cubic Nb₃Te (space group Pm-3n, No. 223) was studied in PBEsol with the coupling to phonons, where its Sommerfeld coefficient equals 8.02 mJ/(mol K²).

Within PBEsol with the coupling to phonons, tetragonal YPt₅Al₂ (space group I4/mmm, No. 139) is found to have a Sommerfeld coefficient of 4.29 mJ/(mol K²).

trigonal La₂PI₂ (space group P-3m1, No. 164) was studied in PBEsol with the coupling to phonons, where its Sommerfeld coefficient equals 4.94 mJ/(mol K²).

Within PBEsol with the coupling to phonons, tetragonal BaSr₂Ca (space group P4/mmm, No. 123) is found to have a Sommerfeld coefficient of 10.63 mJ/(mol K²).

Within PBEsol with the coupling to phonons, Hf4RuPd (space group P4/mmm) is found to have a Sommerfeld coefficient of 15.81 mJ/(mol K²).

Within PBEsol with the coupling to phonons, hexagonal Mg₂Ir₃Si (space group P6₃/mmc, No. 194) is found to have a Sommerfeld coefficient of 21.04 mJ/(mol K²).

Within PBEsol with the coupling to phonons, hexagonal MoBeB (space group P-6m2, No. 187) is found to have a Sommerfeld coefficient of 2.81 mJ/(mol K²).

tetragonal LaThBe₄Si₄ (space group P4/mmm, No. 123) was studied in PBEsol with the coupling to phonons, where its Sommerfeld coefficient equals 14.82 mJ/(mol K²).

LiPdSb (space group F-43m) was studied in PBEsol with the coupling to phonons, where its Sommerfeld coefficient equals 5.02 mJ/(mol K²).

tetragonal LaRePO (space group P4/nmm, No. 129) was studied in PBEsol with the coupling to phonons, where its Sommerfeld coefficient equals 5.46 mJ/(mol K²).

La3Ga (space group Pm-3m) was studied in PBEsol with the coupling to phonons, where its Sommerfeld coefficient equals 38.23 mJ/(mol K²).

Within PBEsol with the coupling to phonons, cubic ThPb₃ (space group Pm-3m, No. 221) is found to have a Sommerfeld coefficient of 14.47 mJ/(mol K²).